Computed values

compound & space group & system & theory & remark & Seebeck coefficient at 900 K and a carrier concentration of 1e+18 cm⁻³ [μV/K] & Seebeck coefficient at 900 K and a carrier concentration of 1e+19 cm⁻³ [μV/K] & Seebeck coefficient at 900 K and a carrier concentration of 1e+20 cm⁻³ [μV/K] & Seebeck coefficient at 900 K and a carrier concentration of 1e+21 cm⁻³ [μV/K] \\
\hline
ordered Cs$_{0.5}$Li$_{0.5}$F & C2/c & holes in the valence band & r2SCAN + SOC & The holes are so heavy that they may hop rather than move in bands, which the calculation assumes & 929 & 731 & 532 & 334 \\